Computed values

[r2SCAN+rVV10] monoclinic C7H8Cl3N (P2_1/c): Cl 3p PDOS per atom integrated over occupied states = 5.3, chlorine 3p band centre (filled states only, valence band top at zero) = -1.49 eV
[r²SCAN] cubic Pt4PdLa (F-43m): Pt 5d PDOS per atom integrated over occupied states = 8.9, band center ε_5d − E_F of occupied Pt states = -3.21 eV
[r²SCAN] monoclinic SnZrSi2O7 (C2): Si 3p PDOS per atom integrated over occupied states = 0.9, silicon 3p band centre (filled states only, valence band top at zero) = -5.78 eV, O 2p PDOS per atom integrated over occupied states = 5.1, oxygen 2p band centre (filled states only, valence band top at zero) = -4.10 eV
[r2SCAN+U] monoclinic MnFrHP3O10 (C2): O 2p PDOS per atom integrated over occupied states = 5.0, oxygen 2p band centre (filled states only, valence band top at zero) = -3.59 eV
[r²SCAN] Sc5As3 (Pnma): Sc 3d PDOS per atom integrated over occupied states = 1.9, band center ε_3d − E_F of occupied Sc states = -1.90 eV, As 4s PDOS per atom integrated over occupied states = 1.6, band center ε_4s − E_F of occupied As states = -11.60 eV, As 4p PDOS per atom integrated over occupied states = 4.1, band center ε_4p − E_F of occupied As states = -3.62 eV
[r²SCAN] hexagonal ZnHf6As2 (P-62m): As 4p PDOS per atom integrated over occupied states = 3.7, band center ε_4p − E_F of occupied As states = -4.14 eV
[r²SCAN] rhombohedral GaAg2Ba4 (R-3m): Ga 4p PDOS per atom integrated over occupied states = 3.3, band center ε_4p − E_F of occupied Ga states = -0.71 eV
[r2SCAN+rVV10] monoclinic ZnSbO2Br (P2_1/m): O 2p PDOS per atom integrated over occupied states = 5.1, oxygen 2p band centre (filled states only, valence band top at zero) = -4.10 eV, Br 4p PDOS per atom integrated over occupied states = 5.6, bromine 4p band centre (filled states only, valence band top at zero) = -1.91 eV
[r2SCAN+rVV10] cubic CeCa6Te8 (Fm-3m): Ce 5d PDOS per atom integrated over occupied states = 2.2, Ce 4f PDOS per atom integrated over occupied states = 1.0, cerium 4f band centre (filled states only, valence band top at zero) = -0.48 eV, Te 5s PDOS per atom integrated over occupied states = 1.8, tellurium 5s band centre (filled states only, valence band top at zero) = -9.90 eV, Te 5p PDOS per atom integrated over occupied states = 5.1
[r2SCAN+U] orthorhombic CuCaBa3Si6O17 (Ama2): O 2p PDOS per atom integrated over occupied states = 5.2, oxygen 2p band centre (filled states only, valence band top at zero) = -3.01 eV
[r2SCAN+rVV10] triclinic C7H7NO6Sr (P-1): H 1s PDOS per atom integrated over occupied states = 0.5, hydrogen 1s band centre (filled states only, valence band top at zero) = -5.96 eV
[r²SCAN] monoclinic Y6P3Se2S (C2/m): Y 4d PDOS per atom integrated over occupied states = 2.0, P 3p PDOS per atom integrated over occupied states = 4.0, band center ε_3p − E_F of occupied P states = -3.40 eV, Se 4p PDOS per atom integrated over occupied states = 4.7, band center ε_4p − E_F of occupied Se states = -4.77 eV, S 3p PDOS per atom integrated over occupied states = 4.8
[r²SCAN] rhombohedral Gd2NaF7 (R-3m): Gd 5d PDOS per atom integrated over occupied states = 0.9, gadolinium 5d band centre (filled states only, valence band top at zero) = -2.70 eV, Gd 4f PDOS per atom integrated over occupied states = 7.1, gadolinium 4f band centre (filled states only, valence band top at zero) = -1.06 eV, F 2p PDOS per atom integrated over occupied states = 5.6, fluorine 2p band centre (filled states only, valence band top at zero) = -1.80 eV
[r2SCAN+rVV10] orthorhombic Sn2In2KCl7 (Imm2): K 3p PDOS per atom integrated over occupied states = 6.0, potassium 3p band centre (filled states only, valence band top at zero) = -13.83 eV, In 5s PDOS per atom integrated over occupied states = 1.8, indium 5s band centre (filled states only, valence band top at zero) = -2.96 eV, In 5p PDOS per atom integrated over occupied states = 0.8, Sn 5s PDOS per atom integrated over occupied states = 1.8
[r²SCAN] tetragonal InPd2U2 (P4/mbm): In 5s PDOS per atom integrated over occupied states = 1.1, band center ε_5s − E_F of occupied In states = -5.57 eV, In 5p PDOS per atom integrated over occupied states = 2.0, band center ε_5p − E_F of occupied In states = -2.15 eV
[r²SCAN] monoclinic Al8V5 (Cm): V 3d PDOS per atom integrated over occupied states = 4.0, band center ε_3d − E_F of occupied V states = -1.70 eV, Al 3p PDOS per atom integrated over occupied states = 2.2, band center ε_3p − E_F of occupied Al states = -3.76 eV
[r²SCAN] hexagonal AlPt2Mg4Si (P-6m2): Pt 5d PDOS per atom integrated over occupied states = 9.2, band center ε_5d − E_F of occupied Pt states = -4.34 eV, Al 3p PDOS per atom integrated over occupied states = 3.0, band center ε_3p − E_F of occupied Al states = -3.25 eV, Si 3p PDOS per atom integrated over occupied states = 3.6, band center ε_3p − E_F of occupied Si states = -3.77 eV
[r²SCAN] tetragonal ZnNi2Y3 (P4/mmm): Y 4d PDOS per atom integrated over occupied states = 2.3, band center ε_4d − E_F of occupied Y states = -2.00 eV, Ni 3d PDOS per atom integrated over occupied states = 8.9, band center ε_3d − E_F of occupied Ni states = -1.80 eV, Zn 3d PDOS per atom integrated over occupied states = 9.9, band center ε_3d − E_F of occupied Zn states = -7.32 eV
[r2SCAN+rVV10] tetragonal BiBa4AsO (I4mm): Ba 5p PDOS per atom integrated over occupied states = 5.9, barium 5p band centre (filled states only, valence band top at zero) = -13.40 eV, Bi 6s PDOS per atom integrated over occupied states = 1.8, bismuth 6s band centre (filled states only, valence band top at zero) = -9.47 eV, Bi 6p PDOS per atom integrated over occupied states = 4.8, bismuth 6p band centre (filled states only, valence band top at zero) = -0.95 eV
[r2SCAN+rVV10] BaPd2Sb2 (I4/mmm): Ba 5p PDOS per atom integrated over occupied states = 6.0, band center ε_5p − E_F of occupied Ba states = -13.48 eV, Pd 4d PDOS per atom integrated over occupied states = 9.4, band center ε_4d − E_F of occupied Pd states = -3.01 eV, Sb 5s PDOS per atom integrated over occupied states = 1.7, band center ε_5s − E_F of occupied Sb states = -9.52 eV
[r²SCAN] tetragonal Zn4AuCu15 (P4/mmm): Cu 3d PDOS per atom integrated over occupied states = 9.8, band center ε_3d − E_F of occupied Cu states = -3.14 eV, Au 5d PDOS per atom integrated over occupied states = 9.7, band center ε_5d − E_F of occupied Au states = -5.26 eV, Zn 3d PDOS per atom integrated over occupied states = 10, band center ε_3d − E_F of occupied Zn states = -7.73 eV
[r²SCAN] rhombohedral Pd2IrMg4 (R-3m): Ir 5d PDOS per atom integrated over occupied states = 8.7, band center ε_5d − E_F of occupied Ir states = -2.08 eV, Pd 4d PDOS per atom integrated over occupied states = 9.7, band center ε_4d − E_F of occupied Pd states = -3.20 eV
[r²SCAN] ternary skutterudite Co2Ge3Se3: Se 4p PDOS per atom integrated over occupied states = 4.3, selenium 4p band centre (filled states only, valence band top at zero) = -3.91 eV
[r²SCAN] tetragonal NiFeCr (I4mm): Cr 3d PDOS per atom integrated over occupied states = 5.2, band center ε_3d − E_F of occupied Cr states = -2.29 eV, Fe 3d PDOS per atom integrated over occupied states = 6.6, band center ε_3d − E_F of occupied Fe states = -3.43 eV, Ni 3d PDOS per atom integrated over occupied states = 8.8, band center ε_3d − E_F of occupied Ni states = -2.11 eV
[r²SCAN] rhombohedral GaZn16Y2 (R3m): Ga 4p PDOS per atom integrated over occupied states = 3.5, band center ε_4p − E_F of occupied Ga states = -3.72 eV
[r²SCAN] triclinic Re2La3O9 (P-1): O 2p PDOS per atom integrated over occupied states = 4.8, oxygen 2p band centre (filled states only, valence band top at zero) = -4.23 eV
[r²SCAN] orthorhombic Sn6Ni6Y (Immm): Sn 5p PDOS per atom integrated over occupied states = 2.8, band center ε_5p − E_F of occupied Sn states = -3.86 eV
[r²SCAN] tetragonal AgIrBa2C (P4/mmm): Ba 5p PDOS per atom integrated over occupied states = 6.0, band center ε_5p − E_F of occupied Ba states = -13.77 eV, Ir 5d PDOS per atom integrated over occupied states = 8.0, band center ε_5d − E_F of occupied Ir states = -2.43 eV, Ag 4d PDOS per atom integrated over occupied states = 9.9, band center ε_4d − E_F of occupied Ag states = -4.86 eV
[r²SCAN] K4Al3Si3O12Cl (P-43n): K 3p PDOS per atom integrated over occupied states = 6.0, potassium 3p band centre (filled states only, valence band top at zero) = -10.98 eV, Al 3p PDOS per atom integrated over occupied states = 0.7, aluminum 3p band centre (filled states only, valence band top at zero) = -3.42 eV, Si 3p PDOS per atom integrated over occupied states = 0.9, silicon 3p band centre (filled states only, valence band top at zero) = -3.86 eV
[r2SCAN+rVV10] monoclinic SnSbTeSe2 (P2_1/m): Te 5s PDOS per atom integrated over occupied states = 1.9, band center ε_5s − E_F of occupied Te states = -11.14 eV, Te 5p PDOS per atom integrated over occupied states = 4.3, band center ε_5p − E_F of occupied Te states = -2.60 eV, Se 4p PDOS per atom integrated over occupied states = 4.4, band center ε_4p − E_F of occupied Se states = -3.00 eV
[r2SCAN+U] monoclinic Co7Sb2O12 (C2): Co 3d PDOS per atom integrated over occupied states = 7.2, cobalt 3d band centre (filled states only, valence band top at zero) = -3.15 eV, Sb 5s PDOS per atom integrated over occupied states = 0.7, antimony 5s band centre (filled states only, valence band top at zero) = -9.64 eV, Sb 5p PDOS per atom integrated over occupied states = 1.1, antimony 5p band centre (filled states only, valence band top at zero) = -6.55 eV
[r²SCAN] monoclinic Y2C2Se (C2/c): Y 4d PDOS per atom integrated over occupied states = 1.9, C 2p PDOS per atom integrated over occupied states = 3.1, Se 4p PDOS per atom integrated over occupied states = 4.7, band center ε_4p − E_F of occupied Se states = -3.82 eV